With DFT-r2SCAN, we obtain for a Ga atom (bonded to 4 O; 3.83 Å from the defect) at interstitial H (charge -1; as H on metal; nearest metals Ga at 1.7 Å, Zn at 1.8 Å, Ga at 2.5 Å, In at 2.9 Å and In at 3.2 Å) in InGaZnO4 quenched into the amorphous state at 3 K ps⁻¹ (remark: not checked against measurements; a learned potential made the glass; usually not the lowest form at this charge; without the cell's charged background, about 0.2 eV higher per unit of positive charge; with the core hole its sign may differ) a Ga 1s binding energy shift in the initial-state approximation, relative to the Ga mean in the pristine film of -0.27 eV and a Ga 1s binding energy shift without final-state effects, relative to the same atom in the absence of the defect of -0.27 eV.